Within LAK on r2SCAN geometries, an O atom (bonded to 2 Ga and 1 Zn; 2.99 Å from the defect) at an O vacancy (charge 0; the missing O was bonded to 1 In, 2 Ga and 1 Zn; nearest metals Ga at 1.6 Å, In at 2.1 Å, Ga at 2.2 Å, Zn at 2.5 Å and Ga at 2.9 Å) in underdense amorphous InGaZnO4 of density 4.75 g/cm³ (remark: such values missed their lab check; a learned potential made the glass) is found to have a C_Q(¹⁷O) of 4.66 MHz. Within transition-state theory on optB88-vdW//r2SCAN+rVV10, the reaction O-H* + WCl5 → O-WCl4* + HCl at a full inhibitor layer of (dimethylamino)trimethylsilane (bound by SiMe3(NMe2) + H* → SiC3H9* + C2H7N; 2.8 per nm²), less one molecule per cell, on non-crystalline SiO2 with 4.1 surface OH groups per square nanometer (1.45 nm² surface unit cell, gas-phase pressure of 10 Pa) (remark: not checked against measurements; from a constrained structure, not a true saddle; one patch of a glass that a learned potential made; the slab has a lower form; with estimated vibrations) is found to have a common logarithm of the net per-site reaction rate in s⁻¹ at 250 °C, competition from other reactions ignored of 1.1, a common logarithm of the net per-site reaction rate in s⁻¹ at 400 °C, competition from other reactions ignored of 0.8 and a common logarithm of the net per-site reaction rate in s⁻¹ at 550 °C, competition from other reactions ignored of 0.6.